DFT results

Formula, System, Functional, Remark, Result
amorphous In-Zn oxide (In:Zn = 1:3), "Zn atom (bonded to 4 O; 2.99 Å from the defect) at two interstitial H from a split H2 (charge 0; as one H on metal and a hydroxyl; the metals nearest to either H are Zn at 1.6 Å, Zn at 2.3 Å, Zn at 2.4 Å, Zn at 2.4 Å and Zn at 2.6 Å)", LAK on r²SCAN geometries, such values missed their lab check; a learned potential made the glass, zinc-67 quadrupolar coupling C_Q -16.2 MHz
adsorbed CCC on the Al/Cu-terminated (001) facet of the η2 phase of CuAl (lattice parameters a > c > b), -, r²SCAN+rVV10//rev-vdW-DF2, the same calculation in rev-vdW-DF2 missed its lab check, "E_f (vs. CH4(g), H2(g)) 7.20 eV"
sapphire (alumina), "platinum on the aluminum site, net spin 2 μB at charge -1 and 1 μB at charge -2", DD-r²SCAN, one charge is never the lowest (negative U); such values missed their lab check, 0 K emission peak width (FWHM) for capture of a CBM electron by the -1 charge state 0.58 eV; PL band width W(0 K) for hole capture by the -2 state 0.61 eV
SiCl4 adsorbed on Si-terminated PtSi(011) (axes b < a < c) precovered with 3.8 CH2CHCH2 per nm², 1.58 nm² cell, rev-vdW-DF2, -, length of the Cl–Si bond in the adsorbed state 2.04 Å